Computed values

Formula; Case; Theory; Remark; Result
tellurobismuthite (dibismuth tritelluride); Sr_Bi center, using elemental reference phases for the atomic chemical potentials; HSE06; not checked against measurements; "defect formation energy at mid-gap -2.79 eV; thermodynamically stable charge state at EF = E_VBM + Eg/2 -1 e; defect formation energy ΔHD,q (q = -1, EF = EV) -2.36 eV"
(0001)-oriented wurtzite Al₀.₆₇Sc₀.₃₃N between shorted (110)-oriented molybdenum electrodes; 8 cation planes thick, ordered alloy with zigzag chains of the rarer cation, bcc Mo strained to fit the film, single domain, with Si in place of all the outermost cations at its top interface, polarized away from the top interface; TASK on r2SCAN+rVV10 geometries; "not checked against measurements; an interface reacted"; out-of-plane electric field in the film (negative when opposite to the polarization) 2.8 MV/cm